Crystal  System  Method  Remark  Result
thermal ALD of CuAl2 on Al-terminated θ-CuAl2(001) from Cu(hfac)(vtms), then AlI3, then H2  doses: 10 Pa for 2 s then 100 Pa for 10 s then 100 Pa for 10 s, with 5 s purges, hfac: hexafluoroacetylacetonate, vtms: vinyltrimethylsilane, SiC5H12  a mean-field microkinetic model on rev-vdW-DF2 (worse than guessing on published processes)  this model missed its lab check; the model has no sink for the precursor's carbon, so any that stays limits growth; saturation is unsure, as dense layers rebuild the surface; no growth of CuAl2, with solid Al2O3 favoured; that may be false, as this functional puts deposition too far uphill  net Al growth per cycle (100 °C) 0.00 atoms/nm²; net Cu growth per cycle (100 °C) 0.00 atoms/nm²
thermal ALD cycle RuO4 → purge → AlCl3 → purge → H2 → purge for RuAl on the Al-terminated (100) surface of RuAl  doses: 10 Pa for 2 s then 100 Pa for 10 s then 100 Pa for 10 s, with 5 s purges  a mean-field microkinetic model on rev-vdW-DF2 (worse than guessing on published processes)  this model missed its lab check; saturation is unsure, as dense layers rebuild the surface; no growth of RuAl, with solid Al2O3 favoured; that may be false, as this functional puts deposition too far uphill; not yet steady  net Al growth per cycle (300 °C) 0.0069 atoms/nm²; net Ru growth per cycle (300 °C) 0.00 atoms/nm²
RhAl thermal ALD with alternating Rh(CH$_2$CHCH$_2$)(CO)$_2$ and Al(C$_2$H$_5$)$_3$ pulses, Rh(CH$_2$CHCH$_2$)(CO)$_2$ first, on RhAl(110) with mixed Al–Rh termination  doses: 10 Pa for 2 s then 100 Pa for 10 s, with 5 s purges  a mean-field microkinetic model on r2SCAN+rVV10//rev-vdW-DF2 (worse than guessing on published processes)  this model missed its lab check; the model has no sink for the precursor's carbon, so any that stays limits growth; no growth of RhAl, with solid C favoured; that may be false, as this functional puts deposition too far uphill; the co-reactant alone keeps depositing its own metal; not yet steady  net Al growth per cycle (300 °C) 0.00 atoms/nm²; net Rh growth per cycle (300 °C) 0.00 atoms/nm²; net Al growth per cycle (400 °C) 0.060 atoms/nm²; net Rh growth per cycle (400 °C) 0.059 atoms/nm²
thermal ALD of NiAl on Al/Ni-terminated NiAl(110) from Ni(CH2CHCH2)Cp, then AlI3, then H2  doses: 10 Pa for 2 s then 100 Pa for 10 s then 100 Pa for 10 s, with 5 s purges  a mean-field microkinetic model on r2SCAN+rVV10//rev-vdW-DF2 (worse than guessing on published processes)  this model missed its lab check; the model has no sink for the precursor's carbon, so any that stays limits growth; self-limited growth  net Al growth per cycle (400 °C) 0.89 atoms/nm²; net Ni growth per cycle (400 °C) 0.99 atoms/nm²
thermal ABC-type ALD of CoAl (A = CoH(PF$_3$)$_4$, B = Al(CH$_3$)$_2$Cl, C = H$_2$) on Al/Co-terminated CoAl(110)  doses: 10 Pa for 2 s then 100 Pa for 10 s then 100 Pa for 10 s, with 5 s purges  a mean-field microkinetic model on rev-vdW-DF2 (worse than guessing on published processes)  this model missed its lab check; growth from the precursor alone may be false; no growth of CoAl, with solid AlP favoured; that may be false, as this functional puts deposition too far uphill; not yet steady  net Al growth per cycle (300 °C) 0.029 atoms/nm²; net Co growth per cycle (300 °C) 0.029 atoms/nm²; net Al growth per cycle (400 °C) 0.082 atoms/nm²; net Co growth per cycle (400 °C) 0.072 atoms/nm²
thermal ALD of Al3Sc on Al/Sc-terminated Al3Sc(111) from ScCp2Cl, then Al(C2H5)3  doses: 10 Pa for 2 s then 100 Pa for 10 s, with 5 s purges  a mean-field microkinetic model on optB88-vdW//rev-vdW-DF2 (worse than guessing on published processes)  this model missed its lab check; the model has no sink for the precursor's carbon, so any that stays limits growth; no growth of Al3Sc, with solid Al4C3 favoured; that may be false, as this functional puts deposition too far uphill; the co-reactant alone keeps depositing its own metal  net Al growth per cycle (100 °C) 0.00 atoms/nm²; net Sc growth per cycle (100 °C) 0.00 atoms/nm²
TiAl thermal ALD (Ti(N(CH$_3$)$_2$)4/purge/AlI$_3$/purge/H$_2$/purge) on γ-TiAl(110) with Al termination  doses: 10 Pa for 2 s then 100 Pa for 10 s then 100 Pa for 10 s, with 5 s purges  a mean-field microkinetic model on r2SCAN+rVV10//rev-vdW-DF2 (worse than guessing on published processes)  this model missed its lab check; the model has no sink for the precursor's carbon, so any that stays limits growth; saturation is unsure, as dense layers rebuild the surface; the slab's lower magnetic state isn't used; no growth of TiAl, with solid TiC favoured; that may be false, as this functional puts deposition too far uphill; not yet steady  net Al growth per cycle (300 °C) -0.052 atoms/nm²; net Ti growth per cycle (300 °C) -0.053 atoms/nm²
thermal ALD of IrAl on Al/Ir-terminated IrAl(110) from IrCp(CO)2, then Al(N(CH3)2)3, then H2  doses: 10 Pa for 2 s then 100 Pa for 10 s then 100 Pa for 10 s, with 5 s purges  a mean-field microkinetic model on optB88-vdW//rev-vdW-DF2 (worse than guessing on published processes)  this model missed its lab check; the model has no sink for the precursor's carbon, so any that stays limits growth; self-limited growth, with solid C favoured  net Al growth per cycle (200 °C) 1.2 atoms/nm²; net Ir growth per cycle (200 °C) 1.2 atoms/nm²
thermal ALD of Al3Ta on Al-terminated Al3Ta(110) from Ta((CH3)3CN)(N(CH3)2)3, then AlI3, then H2  doses: 10 Pa for 2 s then 100 Pa for 10 s then 100 Pa for 10 s, with 5 s purges  a mean-field microkinetic model on RPBE//rev-vdW-DF2 (worse than guessing on published processes)  this model missed its lab check; growth from the precursor alone may be false; the model has no sink for the precursor's carbon, so any that stays limits growth; some by-products' volatility is assumed; saturation is unsure, as dense layers rebuild the surface; no growth of Al3Ta; that may be false, as this functional puts deposition too far uphill  net Al growth per cycle (100 °C) 0.00 atoms/nm²; net Ta growth per cycle (100 °C) 0.00 atoms/nm²; net Al growth per cycle (400 °C) -0.059 atoms/nm²; net Ta growth per cycle (400 °C) -0.018 atoms/nm²
thermal ALD of Al3Ti on Al-terminated Al3Ti(110) from Ti(N(CH3)2)2Cl2, then Al(CH3)2Cl, then H2  doses: 10 Pa for 2 s then 100 Pa for 10 s then 100 Pa for 10 s, with 5 s purges  a mean-field microkinetic model on r2SCAN+rVV10//rev-vdW-DF2 (worse than guessing on published processes)  this model missed its lab check; growth from the precursor alone may be false; the model has no sink for the precursor's carbon, so any that stays limits growth; saturation is unsure, as dense layers rebuild the surface; no growth of Al3Ti, with solid TiC favoured; that may be false, as this functional puts deposition too far uphill  net Al growth per cycle (100 °C) 0.00 atoms/nm²; net Ti growth per cycle (100 °C) 0.00 atoms/nm²